When tetragonal Ir2RhCo4Ni in P4/mmm is calculated with r2SCAN+SOC, the net moment is 1.35 μB per atom. When tetragonal UPt2P2 in P4/nmm is calculated with HSE06, the net moment is 0.47 μB per atom. When FeBi2 in I4/mcm (spins 90° spiral) is calculated with PBEsol, the net moment is 0.00 μB per atom. We ran vdW-DF2 on MnIr3 in Cmcm and found that its net moment is 0.00 μB per atom.